DFT results

MgAl₂Te₂Se₂ in #1 was studied in r2SCAN+rVV10 and r2SCAN (remark: signs depend on the cell's orientation), where its e11 equals 0.03 C m⁻², its e12 equals 0.03 C m⁻², its e13 equals 0.05 C m⁻², its e14 equals -0.13 C m⁻², its e15 equals -0.02 C m⁻² and its e16 equals 0.00 C m⁻².
Within r2SCAN+U, NdCrTeO6 in P-31c is found to have a volume per atom of 13.1 A^3/atom.